First-principles data

- BaZnInPb₂ (I4mm): r²SCAN net magnetic moment μ 0.00 Bohr magnetons per atom
- ScInS₂Cl₂ (P2/c): r²SCAN ρ_calc 3.29 g/cm3, E_hull (compound itself excluded from the hull) 68 meV atom⁻¹, cohesive energy (E_coh) 4.13 eV atom⁻¹
- Cs₂HgS₂ (Ibam): HSE calculated lowest direct bandgap 2.81 eV
- Li₄Sr₃Ge₂N₆ (C2/m): r²SCAN static k value 20.8